DFT results

crystal; functional; remark; kAF (T = 300 K) [W m-1 K-1]; coefficient of thermal diffusivity at room temperature [mm²/s]
Hf0.64Lu0.36O0.73N0.73 glass; r²SCAN+rVV10; "a learned potential made the glass; this method failed its lab check; its conductivities tend to be low"; 0.748; 0.318
Se43Te31Ge26 glass; r²SCAN+rVV10; "a learned potential made the glass; this method failed its lab check; its conductivities tend to be low"; 0.128; 0.107
amorphous Sn68In18W8Zn6 oxide; r²SCAN+rVV10; "a learned potential made the glass; this method failed its lab check; its conductivities tend to be low"; 0.770; 0.316
Zr0.57Al0.27Y0.16O1.53N0.17 glass; r²SCAN+rVV10; "a learned potential made the glass; this method failed its lab check; its conductivities tend to be low"; 1.03; 0.412